Simulation summary

Q: What does HSE06 give for tetragonal TbPS4 (terbium thiophosphate) (I41/acd)?
A: The density is 3.81 g/cm³ and the energy above competing phases is -93 meV/atom.

Task: estimate the r2SCAN+rVV10 result for monoclinic Er(OH)Se (P21/m).
Answer: density 6.85 g/cm³ and energy above competing phases -14 meV/atom

Q: What does r2SCAN give for rhombohedral Fe8Co2Si (R-3m)?
A: The density is 7.90 g/cm³, the energy above competing phases is 16 meV/atom, the cohesive energy is 4.84 eV/atom and the states at Fermi level is 0.51 per eV per atom.

Task: estimate the r2SCAN result for Au8VO4(AsO4)7 (C2).
Answer: density 5.94 g/cm³, energy above competing phases 5 meV/atom and cohesive energy 3.82 eV/atom

Task: estimate the r2SCAN+rVV10 result for orthorhombic K2Mg3SiP4 (C222).
Answer: density 2.13 g/cm³, energy above competing phases 28 meV/atom and cohesive energy 3.32 eV/atom

Q: What does r2SCAN+rVV10 give for tetragonal Hf2Cu2In (P42/mnm)?
A: The density is 11.64 g/cm³, the energy above competing phases is -69 meV/atom, the cohesive energy is 5.15 eV/atom and the states at Fermi level is 0.63 per eV per atom.

Task: estimate the r2SCAN result for trigonal Hf2Ti3N4 (P-3m1).
Answer: density 8.96 g/cm³, energy above competing phases 64 meV/atom, cohesive energy 6.86 eV/atom and states at Fermi level 0.38 per eV per atom

Q: What does r2SCAN give for triclinic BiMoO4 (P-1) (without spin polarization)?
A: The density is 7.70 g/cm³, the cohesive energy is 4.95 eV/atom and the states at Fermi level is 0.188 per eV per atom.

Task: estimate the r2SCAN result for Ag7PS6 (P213).
Answer: density 5.72 g/cm³, energy above competing phases -13 meV/atom and cohesive energy 3.16 eV/atom

Q: What does r2SCAN+rVV10 give for orthorhombic Cs2HoF5 (Pnma)?
A: The density is 5.59 g/cm³ and the energy above competing phases is -17 meV/atom.

Q: What does r2SCAN+rVV10 give for rhombohedral Ni3Se8 (R-3)?
A: The density is 6.43 g/cm³, the energy above competing phases is 26 meV/atom, the cohesive energy is 3.56 eV/atom and the states at Fermi level is 0.38 per eV per atom.

Q: What does r2SCAN+rVV10 give for hexagonal La5CuBi3 (P63/mcm)?
A: The density is 8.22 g/cm³, the cohesive energy is 4.56 eV/atom and the states at Fermi level is 0.79 per eV per atom.

Q: What does r2SCAN give for orthorhombic HfCrB4 (Pbam)?
A: The density is 8.52 g/cm³, the energy above competing phases is 24 meV/atom, the cohesive energy is 6.46 eV/atom and the states at Fermi level is 0.27 per eV per atom.

Q: What does r2SCAN give for tetragonal VNi4Zn3 (P4/mmm)?
A: The density is 8.64 g/cm³, the energy above competing phases is 11 meV/atom, the cohesive energy is 3.69 eV/atom and the states at Fermi level is 0.52 per eV per atom.

Q: What does r2SCAN+rVV10 give for tetragonal Sr2TaO4 (I4/mmm)?
A: The density is 6.91 g/cm³, the energy above competing phases is 82 meV/atom, the cohesive energy is 6.50 eV/atom and the states at Fermi level is 0.27 per eV per atom.

Q: What does r2SCAN give for Mg8ScIr7F48 (R-3)?
A: The density is 5.14 g/cm³, the energy above competing phases is 7 meV/atom, the cohesive energy is 4.35 eV/atom and the states at Fermi level is 0.33 per eV per atom.

Task: estimate the r2SCAN result for orthorhombic FeAlB (Cmcm).
Answer: density 5.16 g/cm³, energy above competing phases 99 meV/atom, cohesive energy 5.00 eV/atom and states at Fermi level 0.23 per eV per atom

Task: estimate the r2SCAN result for rhombohedral HfZr3O (R-3).
Answer: density 8.23 g/cm³, energy above competing phases 11 meV/atom, cohesive energy 6.47 eV/atom and states at Fermi level 0.45 per eV per atom

Q: What does r2SCAN+rVV10 give for cubic Dy3Se4 (I-43d)?
A: The density is 8.36 g/cm³, the energy above competing phases is 94 meV/atom and the states at Fermi level is 0.64 per eV per atom.

Q: What does r2SCAN give for rhombohedral Mg4TeSe3 (R3m)?
A: The density is 3.42 g/cm³, the energy above competing phases is 24 meV/atom and the cohesive energy is 3.43 eV/atom.

Q: What does r2SCAN give for ZrGe3 (Cmcm)?
A: The density is 6.99 g/cm³, the energy above competing phases is 99 meV/atom, the cohesive energy is 4.70 eV/atom and the states at Fermi level is 0.24 per eV per atom.

Q: What does r2SCAN give for monoclinic Sr2LaSbO6 (P21/c)?
A: The density is 5.85 g/cm³, the energy above competing phases is -5 meV/atom and the cohesive energy is 5.56 eV/atom.
In experiments on Sr2LaSbO6 (cubic, Fm-3m), the density is 5.91 g/cm³.

Task: estimate the r2SCAN result for orthorhombic FeGaGe (Fddd).
Answer: density 7.53 g/cm³, energy above competing phases 106 meV/atom, cohesive energy 3.76 eV/atom and states at Fermi level 0.48 per eV per atom

Task: estimate the r2SCAN result for gamma-Li8Ag5.
Answer: density 4.58 g/cm³, energy above competing phases -6 meV/atom, cohesive energy 2.23 eV/atom and states at Fermi level 0.26 per eV per atom